First-principles data

formula & space group & case & method & d_min(Re–P), q = +2 [angstrom] & displacement of Re from the lattice site in charge state +2 [angstrom] & d_min(Re–P), q = +1 [angstrom] & displacement of Re from the lattice site in charge state +1 [angstrom] & d_min(Re–P), q = 0 [angstrom] & displacement of Re from the lattice site in charge state 0 [angstrom] \\
\hline
ordered In0.5Al0.5P & P-4m2, no. 115 & Re on the Al site (ReAl) & DD-RSH-CAM & 2.30 & 0.01 & 2.30 & 0.01 & 2.31 & 0.01 \\